## Y4ScAg5 in P4/mmm, (110) surface, 9.9 Å film
r2SCAN meta-GGA results
mean distance to the closest neighbouring atom: 2.957 angstrom
z_max − z_min of the slab's atomic positions: 7.748 angstrom
smallest interatomic separation: 2.817 angstrom

## La2Cu2Ga in P4/mbm, (101) surface, 7.0 Å film
r2SCAN meta-GGA results
mean distance to the closest neighbouring atom: 2.648 angstrom
z_max − z_min of the slab's atomic positions: 6.117 angstrom
smallest interatomic separation: 2.432 angstrom

## ScHfNi in Pnma, No. 62, (001) slab, 3.8 Å film
r2SCAN meta-GGA results
mean distance to the closest neighbouring atom: 2.428 angstrom
z_max − z_min of the slab's atomic positions: 2.400 angstrom
smallest interatomic separation: 2.410 angstrom

## BaSbAsO6 in P312, No. 149, (11-20) slab, 7.7 Å film
r2SCAN meta-GGA results
mean distance to the closest neighbouring atom: 1.903 angstrom
z_max − z_min of the slab's atomic positions: 7.317 angstrom
smallest interatomic separation: 1.649 angstrom

## TlSbO4 in Cmmm, No. 65, (100) slab, 13.7 Å film
DFT (PBEsol) results
mean distance to the closest neighbouring atom: 2.024 angstrom
z_max − z_min of the slab's atomic positions: 13.43 angstrom
smallest interatomic separation: 1.916 angstrom

## RuIrCu, (101) thin film, about 10 Å thick, with Rh for the outermost Cu
DFT (PBEsol) results
mean distance to the closest neighbouring atom: 2.546 angstrom
thickness d from the bottommost to the topmost atom: 9.297 angstrom
shortest interatomic distance between a substituted site and the remainder of the film: 2.514 angstrom

## Fe3Pt2Pd, (101) thin film, about 10 Å thick ({301} on the underlying tetragonal axes), with Co for the outermost Pt
DFT (PBEsol) results
mean distance to the closest neighbouring atom: 2.498 angstrom
thickness d from the bottommost to the topmost atom: 9.207 angstrom
shortest interatomic distance between a substituted site and the remainder of the film: 2.356 angstrom

## Ti3Nb3GeSi2, (10-10) thin film, about 12 Å thick (on the ordered crystal's own axes), with Pb for the outermost Si
DFT (PBEsol) results
mean distance to the closest neighbouring atom: 2.583 angstrom
thickness d from the bottommost to the topmost atom: 11.11 angstrom
shortest interatomic distance between a substituted site and the remainder of the film: 2.720 angstrom